| compound | space group | system | functional | remark | result | observed |
|---|---|---|---|---|---|---|
| Fm-3m KF(100) on I4/mmm Rb2HgO2(110), fit 2 | - | - | r2SCAN+rVV10 with HSE06 band edges | - | valence-band offset (film minus the substrate) -2.84 eV; conduction-band offset (film minus the substrate) 2.17 eV | - |
| Zr<sub>2</sub>AlB<sub>2</sub> | P-6m2, hexagonal | partner: Zn(0001) | r2SCAN+rVV10 | - | work of adhesion to Zn(0001) (r2SCAN+rVV10) 3.38 J/m² | - |
| trigonal SiO<sub>2</sub> (10-10)/CaF<sub>2</sub> (110) interface | - | - | r2SCAN+rVV10 with HSE06 band edges | - | valence-band offset (film minus the substrate) 2.23 eV; conduction-band offset (film minus the substrate) 0.606 eV | - |
| Fm-3m SrS(100) on F-43m SiC(110) | - | - | r2SCAN+rVV10 | - | separation work 0.715 J/m²; shortest interatomic distance across the interface 2.37 Å; interfacial dipole shift -2.23 eV | - |
| Im-3m Fe(100) on F-43m GaAs(100), fit 2 | - | - | r2SCAN+rVV10 with HSE06 band edges | this method failed a lab check: a barrier's change between two metals on one substrate | Schottky barrier height for electrons 0.831 eV; Schottky barrier height for holes 0.474 eV | Fe on GaAs: Schottky barrier for electrons = 0.75 eV (single crystal, (100) face, n-type, clean surface, C/V), Schottky barrier for holes = 0.6 eV (single crystal, (100) face, p-type, I-V) |
| amorphous Al0.5Zr0.5O1.07N0.46 on 4H-SiC | - | - | r2SCAN | a learned potential made the glass | gate dielectric density 4.34 g cm⁻³; insulator's high-frequency relative permittivity ε<sub>∞</sub> 4.42 | - |
| BaO<sub>2</sub> (110)/hexagonal CdS (10-10) interface | - | - | r2SCAN+rVV10 | - | separation work 0.521 J/m²; shortest interatomic distance across the interface 2.24 Å; interfacial dipole shift -1.88 eV | - |
| Zr (0001)/Ta<sub>2</sub>B (001) interface, fit 4 | - | - | r2SCAN+rVV10 | - | separation work 4.60 J/m²; shortest interatomic distance across the interface 2.51 Å; contact potential difference (CPD) -1.10 eV | - |
| Cu<sub>3</sub>Al (100) on top of MgBr<sub>2</sub> (0001) | - | - | r2SCAN+rVV10 with HSE06 band edges | this method failed a lab check: a barrier's change between two metals on one substrate | Schottky barrier height for electrons 2.12 eV; Schottky barrier height for holes 3.34 eV | - |
| TaMoNiB<sub>2</sub> | Imm2, orthorhombic | - | r2SCAN | - | net magnetization 0.0 μ_B/atom | - |
| LuB3 | Pmma | - | r2SCAN | the crystal is unstable | exothermicity of the reaction with Mg(s) 0.08 eV per Mg atom | - |
| Cu (100)/AlGaN<sub>2</sub> (010) [wurtzite (10-10)] interface | - | - | r2SCAN+rVV10 | - | shortest interatomic distance across the interface 1.97 Å; interfacial dipole shift -0.0284 eV | - |
| P4/nmm HfSiS(001) on Fm-3m LiCl(100), fit 2 | - | - | r2SCAN+rVV10 | - | shortest interatomic distance across the interface 3.29 Å; interfacial dipole shift 0.124 eV | - |
| hexagonal CdSe (10-10)/As<sub>2</sub>Te<sub>3</sub> (001) interface | - | - | r2SCAN+rVV10 | - | separation work 0.355 J/m²; shortest interatomic distance across the interface 2.63 Å; interfacial dipole shift 0.539 eV | - |
| CsF (100)/orthorhombic perovskite BaTiO<sub>3</sub> (100) interface | - | - | r2SCAN+rVV10 with HSE06 band edges | - | valence-band offset (film minus the substrate) -2.04 eV; conduction-band offset (film minus the substrate) 1.79 eV | - |
| interface between PdSi and InAlP<sub>2</sub> (001) | - | - | r2SCAN | - | specific interfacial energy 0.784 J/m² | - |